Computed values

Within ωB97M-V/SMD//B3LYP-D4 with 12 explicit outer waters, the solution-phase equilibrium [WO$_2$(C$_6$H$_6$O$_7$)(OH)]⁻ ⇄ [WO$_2$(C$_6$H$_5$O$_7$)(OH)]²⁻ + H⁺ (solvent: water) (ligand, in any protonation state: citrate) (remark: this method missed its lab check; the method's mean absolute error on like measurements is 1.6 log units) is found to have an acid dissociation constant (pKa) at 25 °C of 3.4 and a ΔG° of reaction at 25 °C of 19.6 kJ/mol.
the aqueous equilibrium [Cu(NH3)(H2O)2]⁺ ⇌ [Cu(NH3)(OH)] + H2O + H⁺ was studied in r2SCAN-D4/SMD//B3LYP-D4 with 12 explicit outer waters (remark: the same calculation in ωB97M-V/SMD missed its lab check; the method's mean absolute error on like measurements is 2.6 log units), where its acid dissociation constant (pKa) at 25 °C equals 4.1.
the loss of H⁺ from the C$_3$H$_{11}$N$_2$⁺ cation to give neutral C$_3$H$_{10}$N$_2$ in water (ligand, in any protonation state: 1,3-diaminopropane) was studied in ωB97M-V/SMD//B3LYP-D4 with 12 explicit outer waters (remark: the method's mean absolute error on like measurements is 1.1 log units), where its acid dissociation constant (pKa) at 25 °C equals 9.7 and its ΔG° of reaction at 25 °C equals 55.4 kJ/mol.
the ionization equilibrium C$_4$H$_6$O$_5$ ⇌ H⁺ + C$_4$H$_5$O$_5$⁻ (aqueous) (ligand, in any protonation state: L-malate) was studied in PBE0-D3(BJ)/SMD//B3LYP-D4 with no outer waters and a literature proton hydration energy (remark: the same calculation in ωB97M-V/SMD missed its lab check; the method's mean absolute error on like measurements is 3.8 log units), where its acid dissociation constant (pKa) at 25 °C equals 1.7.
Within PBE0-D3(BJ)/SMD//B3LYP-D4 with 12 explicit outer waters, the aqueous equilibrium [VOCl(OH)(H2O)3]⁺ ⇌ [VO2Cl(H2O)3] + H⁺ (remark: the same calculation in ωB97M-V/SMD missed its lab check; the method's mean absolute error on like measurements is 2.2 log units) is found to have an acid dissociation constant (pKa) at 25 °C of -1.7.
Within ωB97M-V/C-PCM//B3LYP-D4 with no outer waters and a literature proton hydration energy, the formation of neutral [Zn(H$_3$SiO$_4$)(OH)(H$_2$O)$_4$] and H⁺ from the [Zn(H$_3$SiO$_4$)(H$_2$O)$_5$]⁺ cation in water (ligand, in any protonation state: silicate) (remark: the same calculation in ωB97M-V/SMD missed its lab check) is found to have an acid dissociation constant (pKa) at 25 °C of 8.8.
Within PBE0-D3(BJ)/SMD//B3LYP-D4 with no outer waters and a literature proton hydration energy, the reaction [Fe(C$_2$HO$_4$)(H$_2$O)$_5$]²⁺ ⇌ [Fe(C$_2$O$_4$)(H$_2$O)$_4$]⁺ + H$_2$O + H⁺ in aqueous solution (ligand, in any protonation state: oxalate) (remark: the same calculation in ωB97M-V/SMD missed its lab check; the method's mean absolute error on like measurements is 4.1 log units) is found to have an acid dissociation constant (pKa) at 25 °C of -9.5.
Within DLPNO-CCSD(T)/CBS//B3LYP-D4 plus ωB97M-V/SMD solvation with no outer waters and a literature proton hydration energy, the aqueous equilibrium [HfCl(OH)(H2O)6]²⁺ ⇌ [HfCl(OH)2(H2O)4]⁺ + H2O + H⁺ (remark: the same calculation in ωB97M-V/SMD missed its lab check; the method's mean absolute error on like measurements is 4.4 log units) is found to have an acid dissociation constant (pKa) at 25 °C of -2.7.